When a largely disordered HfY gate electrode on a-HfO₂, interfacial oxygen 7 nm⁻² is calculated with r2SCAN (remark: a learned potential made the glass), the work function of the parted electrode is 3.068 eV.
When BaLu on amorphous Al2O3 is calculated with r2SCAN (remark: a learned potential made the glass), the work function of the parted electrode is 2.383 eV and the unrelaxed work of separation is 2.715 J/m².
When a Fe₃Zr gate electrode on a-Al₂O₃ is calculated with r2SCAN (remark: a learned potential made the glass), the work function of the parted electrode is 3.366 eV and the unrelaxed work of separation is 3.351 J/m².
We ran r2SCAN on crystalline HfMo on amorphous Al2O3 (remark: a learned potential made the glass) and found that its work function of the parted electrode is 4.051 eV and its unrelaxed work of separation is 3.743 J/m².
We ran r2SCAN on a crystalline W₃ScN₄ gate electrode on a-HfO₂, interfacial oxygen 4.5 nm⁻² (remark: a learned potential made the glass) and found that its work function of the parted electrode is 5.492 eV.
When crystalline MoVN2 on amorphous Al2O3 with 4.5 O/nm² between them is calculated with r2SCAN (remark: a learned potential made the glass), the work function of the parted electrode is 5.713 eV.
When a crystalline Ta₃WN₄ gate electrode on a-HfO₂ is calculated with r2SCAN (remark: a learned potential made the glass), the work function of the parted electrode is 4.841 eV and the unrelaxed work of separation is 1.618 J/m².
We ran r2SCAN on Rh3Mn on amorphous Al2O3 (remark: a learned potential made the glass) and found that its work function of the parted electrode is 4.617 eV and its unrelaxed work of separation is 1.537 J/m².
We ran r2SCAN on a largely disordered HfRu gate electrode on a-ZrO₂, interfacial oxygen 2 nm⁻² (remark: a learned potential made the glass) and found that its work function of the parted electrode is 3.978 eV and its unrelaxed work of separation is 4.445 J/m².
When a Lu₃W gate electrode on a-Al₂O₃ is calculated with r2SCAN (remark: a learned potential made the glass), the work function of the parted electrode is 3.057 eV and the unrelaxed work of separation is 3.650 J/m².
When Be on amorphous HfO2 is calculated with r2SCAN (remark: a learned potential made the glass), the work function of the parted electrode is 4.134 eV and the unrelaxed work of separation is 3.288 J/m².
When Be3Sn on amorphous HfO2 is calculated with r2SCAN (remark: a learned potential made the glass), the work function of the parted electrode is 4.149 eV and the unrelaxed work of separation is 2.505 J/m².
When a largely disordered ScY gate electrode on a-HfO₂ is calculated with r2SCAN (remark: a learned potential made the glass), the work function of the parted electrode is 3.023 eV and the unrelaxed work of separation is 4.466 J/m².
When a crystalline Nb₃Ir gate electrode on a-Al₂O₃, interfacial oxygen 4.5 nm⁻² is calculated with r2SCAN (remark: a learned potential made the glass), the work function of the parted electrode is 4.801 eV and the unrelaxed work of separation is 2.759 J/m².
When a largely disordered Ru₃Sr gate electrode on a-Al₂O₃, interfacial oxygen 7 nm⁻² is calculated with r2SCAN (remark: a learned potential made the glass), the work function of the parted electrode is 2.688 eV.
When largely disordered BaHf on amorphous ZrO2 with 2 O/nm² between them is calculated with r2SCAN (remark: a learned potential made the glass), the work function of the parted electrode is 2.645 eV and the unrelaxed work of separation is 3.556 J/m².
When a Tc₃Ir gate electrode on a-ZrO₂ is calculated with r2SCAN (remark: a learned potential made the glass), the work function of the parted electrode is 4.401 eV and the unrelaxed work of separation is 2.617 J/m².
When a crystalline AlOs gate electrode on a-HfO₂, interfacial oxygen 2 nm⁻² is calculated with r2SCAN (remark: a learned potential made the glass), the work function of the parted electrode is 4.671 eV and the unrelaxed work of separation is 2.568 J/m².
We ran r2SCAN on a Lu gate electrode on a-HfSiO₄ (remark: a learned potential made the glass) and found that its work function of the parted electrode is 2.999 eV and its unrelaxed work of separation is 3.645 J/m².
We ran r2SCAN on an AlCd gate electrode on a-HfO₂ (remark: a learned potential made the glass) and found that its work function of the parted electrode is 4.126 eV and its unrelaxed work of separation is 1.548 J/m².
When a largely disordered AlPd gate electrode on a-Al₂O₃, interfacial oxygen 7 nm⁻² is calculated with r2SCAN (remark: a learned potential made the glass), the work function of the parted electrode is 4.990 eV.
We ran r2SCAN on crystalline RuW on amorphous ZrO2 with 7 O/nm² between them (remark: a learned potential made the glass) and found that its work function of the parted electrode is 5.812 eV and its unrelaxed work of separation is 2.648 J/m².